Computed values

| Crystal | System | Functional | Remark | Q_Bader of Ir (ground state) [e] | Final-state partial charge on Ir from Bader analysis, including the charge of the core hole [e] |
|---|---|---|---|---|---|
| adsorbate-free Ir (111) facet | surface Ir atom (bonded to 9 Ir, and to Si of the adsorbate; 0.1 Å above the adsorbate-free surface's top heavy atom) beside reacted SiHCl3 (split into Cl2Si (on Ir), H (on Ir) and Cl (on Ir)), surface coverage 0.98 nm⁻² | r2SCAN on r2SCAN+rVV10 geometries | other products may be lower | -0.55 | -0.65 |